Task: estimate the r²SCAN result for Au3Ag6Sn2Bi (P3m1).
Answer: calculated bandgap energy 0.0 eV

Task: estimate the SevenNet-0 (machine-learned potential) result for Co1 Ni4 Pd4 (I4/mmm).
Answer: compression modulus 186 GPa

Q: What does r²SCAN give for Co2 Lu2 Mg3 Y2 (C2/m) (C2/m-ordered, unlike-pair fraction 75%)?
A: The DOS near E_F (about ±0.4 eV) is 0.816 states/eV per atom and the energy relative to the P2/m ordering is -7.663 meV per atom.

Task: estimate the HSE result for LuScO3 (R3c).
Answer: Hill shear modulus 84.10 GPa, Hill-averaged Young's modulus 216.5 GPa, C11 317.1 GPa, C12 147.9 GPa, C13 102.3 GPa and C33 223.3 GPa

Task: estimate the r²SCAN result for B6 Nb5 (Cmmm) (+0.5% uniaxial strain parallel to [010]).
Answer: DOS near E_F (about ±0.4 eV) 0.276 states/eV per atom, total energy per atom referenced to zero strain 0.405 meV per atom and stress along the uniaxial loading direction (positive for tension) 2.440 GPa

Q: What does r²SCAN give for ordered Hg0.25Mg0.75S0.5Te0.5 (R3m)?
A: The calculated bandgap energy is 0.7 eV.

Q: What does HSE give for Zn2SeTe (R3m) (R3m order with 12% unlike pairs)?
A: The mass per unit volume is 5.391 g cm⁻³, the nearest-neighbor distance averaged over all atoms is 2.535 Å, the a-axis lattice constant is 4.190 Å and the unit cell dimension c is 82.01 Å.

Q: What does HSE give for RbRuF6 (R-3m)?
A: The calculated bandgap energy is 3.7 eV.

Task: estimate the r2SCAN+SOC result for ordered Nb2WSi1.5Ge0.5 (Imma).
Answer: DOS near E_F (about ±0.4 eV) 0.553 states/eV per atom

Q: What does GGA-PBEsol give for a sheet of Br3 V1?
A: The magnetic moment is 0.5 Bohr magnetons per atom.

Task: estimate the LDA result for Cr1 N2 W1 (R3m) (magnetic ordering: UUD).
Answer: calculated bandgap energy 0.0 eV

Q: What does GGA-PBEsol give for ordered CaSe0.1S0.1Te0.8 (C222) (remark: doubtful)?
A: The m_h* (harmonic average over directions) is 1.293 mₑ.

Q: What does PBEsol+SOC give for Fe2 Pd7 Pt3 (C2/m) (+5.4% shear, axes [010] and [100])?
A: The DOS near E_F (about ±0.4 eV) is 1.056 states/eV per atom, the largest on-site spin moment is 3.212 μB and the maximum on-site orbital magnetic moment (absolute value) is 0.067 μB.

Task: estimate the HSE result for Al1 Cs1 Mg1 P2 (C2/m).
Answer: E_form -0.7 eV per atom

Q: What does GGA-PBEsol give for In1 Ni5 (Cmmm) (FM state)?
A: The E_form is 0.0 eV per atom.

Task: estimate the SG4 result for Zr5Si4 (R-3m) (+2.25% biaxial strain in the (0001) plane) (remark: doubtful).
Answer: total energy per atom referenced to zero strain 4.074 meV per atom

Task: estimate the HSE result for MnTiSb2 (P-3m1) (spins up-up-down).
Answer: magnetic moment 0.4 Bohr magnetons per atom

Q: What does r²SCAN give for La1 Lu1 O8 V2 (I-4m2) ((100) biaxial strain, ε = -2.4%)?
A: The V/N is 14 Å³/atom.

Task: estimate the GGA-PBEsol result for Ni6 Pd1 Pt2 Ru3 (Pmm2).
Answer: E_form 0.1 eV per atom

Task: estimate the SevenNet-0 (machine-learned potential) result for C4 Hf2 Sc1 V1 (P2/m) ((010) biaxial strain, ε = -1.5%).
Answer: V/N 12 Å³/atom

Q: What does SevenNet-l3i5 (machine-learned potential) give for RbTmSe2 (R-3m)?
A: The V/N is 30 Å³/atom.

Q: What does GGA-PBEsol give for Sn2Ge5Se3Te4 (Cm) (+1% biaxial strain in the (100) plane)?
A: The V/N is 27 Å³/atom.

Task: estimate the GGA-PBEsol result for RbZn2I5 (C2).
Answer: m_h* (harmonic average over directions) 0.932 mₑ

Q: What does mBEEF give for Ba2 O6 Ru1 Sr1 (I4/m)?
A: The magnetic moment is 0.2 Bohr magnetons per atom.